## rhombohedral Al4C3, Al vacancy (V_Al) diffusion, ion charge: 3, path: the easiest
r2SCAN on a learned potential's paths results
migration barrier: 0.75 eV

## rhombohedral TaLiO3, Co hopping between interstitial positions, q = +1, unpaired electrons: 2
HSE06 hybrid DFT results
migration barrier (within the (0 0 1) plane): 1.07 eV